First-principles data

1. zinc-blende HgSe [F-43m], Ta$_{Hg}$, 1 in 16: r²SCAN+D3(BJ)-ATM (remark: doubtful: the moment doesn't fit the electron count, so bands are partly filled on this k-mesh) net spin moment of the cell 1.25 μB, largest spin moment on one atom 0.554 μB
2. CsFeS$_2$O$_8$ [P-3], neutral V$_{O}$ (2-fold site), 36-atom cell: PBEsol (remark: not the ground state) net spin moment of the cell 15 μB, largest spin moment on one atom 3.888 μB
3. KThCuS$_3$ [Cmcm], neutral V$_{Cu}$, 36-atom cell: r2SCAN net spin moment of the cell 1 μB, largest spin moment on one atom 0.154 μB
4. rhombohedral BiFeO3 [R3c], Pt substituting for Fe, 1 in 8: TASK net spin moment of the cell 4 μB, largest spin moment on one atom 4.130 μB